DFT results

[r2SCAN+rVV10] B2H6 on fluorinated m-HfO2(-111), surface F density 18.3 × 10¹⁴ cm⁻², adsorbed without dissociation, 0.76/nm² (remark: the surface is metastable, as it has a lower form): min. d(H–Hf), adsorbate H to surface Hf = 2.35 angstrom, largest B-H bond length change, adsorbed minus free molecule = 0.017 angstrom